Calculated properties

Formula & Symmetry & Case & Method & Remark & Result \\
\hline
NbAu2 & I4/mmm & - & PET-OMAD-S (machine-learned potential) & doubtful: the cell is unstable against strain in DFT & elastic stiffness c11 182.8 GPa; elastic stiffness c12 229.1 GPa; elastic stiffness c13 155.4 GPa; elastic stiffness c33 291.7 GPa; elastic stiffness c44 96.61 GPa \\
Ga2Si2O7 & C2/m & - & DFT-r2SCAN & - & cell volume per atom 10.4 A^3/atom \\
CaRhO6Br & P312 & - & DFT-r2SCAN & without LO-TO splitting & ω_max(Γ) 695 cm^-1 \\
LaYPd4Al2 & P-6m2 & - & DFT-PBEsol & - & room-temperature resistivity 17.0 uOhm cm \\
Zn2GaNO2 & Cmc21 & - & PBE0 & - & calculated E_gap 3.30 eV \\
YTlSTe & R3m & - & optB86b-vdW & - & cell volume per atom 29.9 A^3/atom \\
LaIrCuZn & R3m & - & DFT-PBEsol & - & elastic stiffness c13 60.82 GPa; elastic stiffness c33 133.1 GPa; elastic stiffness c44 25.09 GPa; Poisson's ratio from the Hill-averaged bulk and shear moduli 0.337; polycrystalline longitudinal elastic wave velocity vl 3.719 km s⁻¹; polycrystalline transverse sound velocity 1.845 km s⁻¹ \\
W3MoC4 & Cmm2 & - & revTPSS & - & density of states N(E) averaged over approximately EF ± 0.2 eV 0.169 states/eV per atom \\
TiVNi2Si4 & P4/mmm & - & DFT-HSE06 & - & bulk elastic modulus 176 GPa \\
ordered In0.5Al0.5As0.5Sb0.5 & R3m & - & DFT-PBEsol & - & cell volume per atom 28.6 A^3/atom \\
AuIn4 & Ccce & - & DFT-r2SCAN & - & formation enthalpy -0.16 eV atom⁻¹ \\
wurtzite cadmium selenide & P6_3mc & -1% biaxial strain in the (10-10) plane & mBEEF & - & strain-induced change in total energy 1.866 meV atom⁻¹; mean in-plane stress σ∥ (positive = tensile) -0.766 GPa \\